Calculated properties

1. near-interfacial O_i defect in an a-HfO2/a-InGaZnO4 stack, 1.1 Å into the amorphous HfO2 from interface 2, bonded to 1 Hf + 1 O + 1 Zn at charge +2, bonded to 3 Hf at charge -2: DFT-r2SCAN (remark: one site in one model; shallow levels aren't counted; its depth differs with its charge) thermodynamically stable charge state with EF at the valence band maximum of amorphous InGaZnO4 1 e, most stable charge state when EF lies at the CBM of a-InGaZnO4 -2 e